monoclinic zinc tin selenide (ZnSn2Se4) in #5 by r²SCAN+rVV10 → m_h* (6° from c*) 0.21 m_e, effective hole mass parallel to b 0.28 m_e, effective mass of holes at 6° to the a-axis 0.80 m_e
triclinic C24H24MnN6O8S2 in #2 by r²SCAN+rVV10 → hole eff. mass (13° from [101]) 0.77 m_e, effective mass of holes at 24° to the a-axis 8.7 m_e, m_h* (7° from b) 16 m_e
monoclinic Ag2Al2Se3S in #5 by r2SCAN meta-GGA → m_h* (20° from c*) 1.0 m_e, effective hole mass parallel to b 1.4 m_e, effective mass of holes at 20° to the a-axis 2.2 m_e
triclinic C19H13N in #2 by r²SCAN+rVV10 → effective mass of holes at 5° to the a-axis 1.1 m_e, m_h* (7° from c*) 7.9 m_e, m_h* (6° from b) 21 m_e
monoclinic C14H18CuIN4S2 in #15 by r²SCAN+rVV10 → [101] hole mass 41 m_e
KCeNbO5 in C2/c by r2SCAN meta-GGA → m_h* along c 0.60 m_e, effective hole mass parallel to b 34 m_e
monoclinic cobalt tin bromide (CoSnBr6) in #15 by r²SCAN+U+rVV10 → hole effective mass along the a axis 2.5 m_e, effective hole mass parallel to b 3.4 m_e, m_h* along c 44 m_e
triclinic C16H12N2NiO8S4 in #2 by r²SCAN+rVV10 → effective mass of holes at 2° to the a-axis 11 m_e